DFT (PBEsol) predicts that GeNNaO (Pmmn) has a min. optical phonon freq. at Γ (imag. as negative) of -233.4 cm-1.
PET-MAD-S 1.6 (machine-learned potential) gives AsIrLa (I4$_1$md) (+1% biaxial strain in the (100) plane) a min. optical phonon freq. at Γ (imag. as negative) of 36.07 cm-1.
CHGNet 0.3.0 (machine-learned potential) gives Se$_2$Ti (Fd$\bar{3}$m) a min. optical phonon freq. at Γ (imag. as negative) of 27.62 cm-1.
HSE06+D3 gives SeTe$_2$ (P6$_3$mc) (+3% uniaxial strain along [1-100], other dimensions held) a min. optical phonon freq. at Γ (imag. as negative) of 12.61 cm-1.
DFT (r2SCAN) predicts that La$_2$O$_7$Si$_2$ (C2/m) (on the lattice of La2Ti2O7) has a min. optical phonon freq. at Γ (imag. as negative) of 54.17 cm-1, a ⟨ε$_∞$⟩ of 3.126 and a n$_∞$ (orientational average) of 1.768. Experimentally, unstrained La2O7Si2 (phase not stated) has a refractive index of 1.762 (at 589 nm, greatest principal value).
GFN1-xTB (tight binding) predicts that C$_6$HfSi$_5$ (R3) has a min. optical phonon freq. at Γ (imag. as negative) of 121.2 cm-1.
HSEsol gives Mg3RhGa2 (Immm) (+2% uniaxial strain along [100]) (remark: doubtful: it relaxed to a cell whose proportions differ from the given one's by over 8%) a min. optical phonon freq. at Γ (imag. as negative) of 74.02 cm-1.
Stillinger-Weber (force field) predicts that CdZn4Se5 (R3m) (-1.5% biaxial strain in the (0001) plane) has a min. optical phonon freq. at Γ (imag. as negative) of 40.70 cm-1.